Calculated properties

| Crystal | Symmetry | System | Functional | Result |
|---|---|---|---|---|
| GeS | - | two-dimensional (2D) nanosheet | DFT-PBEsol | ionization potential 4.54 eV |
| TiCrC2 | No. 166 | biaxial ε∥ = -0.8%, (11-20) plane | DFT-PBEsol | mean atomic volume 8.8 Å^3/atom |
| ordered Ta0.5Nb0.5O2 | No. 65 | - | SevenNet-0 (machine-learned potential) | lowest zone-centre optic mode frequency (negative when imaginary) 65.43 cm⁻¹ |
| CoPd2Ni | No. 123 | - | DFT-PBE | magnetic moment per atom 0.83 Bohr magnetons per atom |